rev-vdW-DF2 gives CH2C(O)CHC(CH)O adsorbed on Rh(211) a minimum bond length from adsorbed-species carbon to surface rhodium of 2.03 Å, a minimum bond length from adsorbed-species oxygen to surface rhodium of 2.05 Å, a longest C-C bond length in the adsorbate of 1.47 Å and a maximum C-O bond length within the adsorbate of 1.32 Å.